Computed values

formula & functional & remark & standard deviation over sites of the filled Kohn-Sham level of H (charge -1) [eV] \\
\hline
interstitial H in amorphous In-Ga-Zn oxide (In:Ga:Zn = 3:1:2) & DD-PBE0 & a learned potential made the glass; leaves out levels buried in the valence band & 0.20 \\
H at an interstitial site in a-Ga$_2$O$_3$ & HSE06 & a learned potential made the glass; probably too shallow; leaves out levels buried in the valence band & 0.25 \\
H interstitial in amorphous In-Ga-Zn-O (In:Ga:Zn = 2:2:1) & HISS & a learned potential made the glass; leaves out levels buried in the valence band & 0.34 \\
H interstitial in amorphous In-Ga-Zn-O (In:Ga:Zn = 1:3:6) & HSE06 & a learned potential made the glass; probably too shallow; leaves out levels buried in the valence band & 0.18 \\
H interstitial in amorphous In-Ga-Zn-O (In:Ga:Zn = 4:1:1) & HSE06 & a learned potential made the glass; probably too shallow; leaves out levels buried in the valence band & 0.11 \\
H interstitial in amorphous In-Ga-Zn-O (In:Ga:Zn = 2:1:3) & HISS & a learned potential made the glass; leaves out levels buried in the valence band & 0.24 \\
H at an interstitial site in a-In$_2$O$_3$ & DD-PBE0 & a learned potential made the glass; leaves out levels buried in the valence band & 0.15 \\
H interstitial in amorphous In-Ga-Zn-O (In:Ga:Zn = 5:1:3) & DD-PBE0 & a learned potential made the glass; leaves out levels buried in the valence band & 0.22 \\